Computed values

crystal & space group & theory & remark & mean electron mass [m_e] \\
\hline
CaLaAgS3 & P21/m & DFT (PBEsol) & - & 0.47 \\
cubic BaSrFeTaO$_6$ & #216 & AK13 & not the ground state; doubtful & 0.99 \\
tetragonal Ag$_2$MgSiO$_4$ & #121 & r2SCAN meta-GGA & - & 0.37 \\
monoclinic YLuSi$_2$O$_7$ & #5 & DFT (PBEsol) & - & 0.49 \\
tetragonal RbNaSe & #129 & DFT (PBEsol) & - & 0.23 \\
rhombohedral Rb$_3$YCl$_6$ & #148 & r²SCAN+rVV10 & - & 0.60 \\
cubic VTlF$_3$ & #221 & mTASK & - & 0.51 \\
orthorhombic Ba$_2$La$_2$NaAgS$_6$ & #38 & r2SCAN meta-GGA & - & 0.72 \\
cubic Sr$_2$Sn & #225 & DFT (PBEsol) & - & 0.49 \\
rhombohedral Mg$_2$Cd$_2$ZnTe$_5$ & #160 & mBJ & - & 0.18 \\
monoclinic TlAlPAs & #8 & DFT-LDA & doubtful: the gap is so narrow that the bands may be inverted & 0.04 \\
monoclinic MgBe$_2$ZnSe$_3$S & #8 & r2SCAN meta-GGA & - & 0.36 \\
tetragonal LuTaO$_4$ & #88 & DFT (PBEsol) & doubtful & 1.92 \\
monoclinic HgTlInSnI$_4$ & #8 & HSE06 hybrid DFT & - & 0.32 \\
Mg2CdZnTe4 & P-4m2 & TASK & - & 0.21 \\
tetragonal Ba$_2$LuO$_3$F & #129 & r²SCAN+D3(BJ)-ATM & - & 0.67 \\
tetragonal Lu$_2$GaAl$_2$N$_5$ & #119 & TM & - & 0.26 \\
orthorhombic In$_3$ScAl$_2$Sb$_6$ & #25 & HISS & - & 0.34 \\
In3GaAlP5 & R3m & HSE06 hybrid DFT & - & 0.14 \\
tetragonal CsRbCd$_2$P$_2$ & #99 & mTASK & - & 0.26 \\
KNa2BP2 & I4/mmm & TASK & - & 0.71 \\
triclinic Ag$_2$InGaSSe$_3$ & #1 & HISS & - & 0.15 \\
Cd4PbS3Se2 & Imm2 & r2SCAN meta-GGA & - & 0.61 \\
rhombohedral LiYTe$_2$ & #160 & r²SCAN+D3(BJ) & - & 2.56 \\